crystal  method  remark  valence offset (film less substrate) [eV]  conduction offset (film less substrate) [eV]
AlInP$_2$(100) [zincblende (110)]/ScAlN$_2$(110) [wurtzite (10-10)] interface  r2SCAN+rVV10 with HSE06 band edges  -  1.48  -0.54
HgCdTe$_2$(112) [zincblende (110)]/AgInTe$_2$(110) interface, lattice match 3  HSE06 hybrid DFT  not checked against measurements  -0.07  -0.41